Calculated properties

Crystal  Symmetry  Case  Functional  Remark  Result
InAlO3  Pnma  interstitial H  a hydrogen-like model (on r2SCAN's band mass)  a hydrogen-like estimate  DD-RSH-CAM donor level of Hi below the conduction band minimum 0.01 eV; deepest defect level from the nearest band edge (DD-RSH-CAM) 0.01 eV
HgLi₂O₄Si  Pmn2₁  Hᵢ  the study of a defect in DD-RSH-CAM (with r2SCAN's lattice and size correction)  -  DD-RSH-CAM donor level of Hi below the conduction band minimum 0.25 eV; DD-RSH-CAM acceptor ionisation energy of the defect, measured from the valence band edge 4.50 eV; deepest defect level from the nearest band edge (DD-RSH-CAM) 0.25 eV; DD-RSH-CAM formation energy of H_i⁺ at the VBM referenced to H₂ gas -2.85 eV
As₄CdLi₂O₁₂  R3̄  Hᵢ  the study of a defect in DD-RSH-CAM (with r2SCAN+rVV10's lattice and size correction)  -  DD-RSH-CAM donor level of Hi below the conduction band minimum 1.19 eV; DD-RSH-CAM acceptor ionisation energy of the defect, measured from the valence band edge 5.89 eV; deepest defect level from the nearest band edge (DD-RSH-CAM) 1.19 eV; DD-RSH-CAM formation energy of H_i⁺ at the VBM referenced to H₂ gas -3.91 eV
Ge₂HgLi₄O₇  Cc  Hᵢ  the study of a defect in DD-RSH-CAM (with r2SCAN's lattice and size correction)  -  DD-RSH-CAM donor level of Hi below the conduction band minimum 0.78 eV; DD-RSH-CAM acceptor ionisation energy of the defect, measured from the valence band edge 4.93 eV; deepest defect level from the nearest band edge (DD-RSH-CAM) 0.78 eV; DD-RSH-CAM formation energy of H_i⁺ at the VBM referenced to H₂ gas -3.60 eV